First-principles data

compound, system, theory, remark, core-level Si 2p binding-energy shift (relative to the same atom without the defect) [eV]
SiO₂ on (001) silicon (model 4), Si atom (bonded to 4 O at 1.53 to 1.69 Å; 1.5 Å from the defect's centre; 8.0 Å into the amorphous SiO2 from the other interface) at an O dangling bond (backed by one Si) (charge -1; 7.5 Å into the amorphous SiO2 from the interface) in a stack, HSE06 ΔSCF, atoms' shifts narrowly missed their lab check; one small model of the interface; the frozen core made Si's shifts 12% too large in test molecules, -2.84
SiO2 on the polar faces of 4H-SiC, Si atom (bonded to 3 O at 1.60 to 1.61 Å and 1 F at 1.60 Å; bonded to the added F; 2.6 Å into the amorphous SiO2 from the interface at the Si face (0001) of 4H-SiC) at an O vacancy with added F (charge 0; spin moment 1 μB; 1.0 Å into the amorphous SiO2 from the interface at the Si face (0001) of 4H-SiC) in a stack, HSE06 ΔSCF, atoms' shifts narrowly missed their lab check; one small model of the interface; the mean of any spin-split line; the frozen core made Si's shifts 12% too large in test molecules, 0.77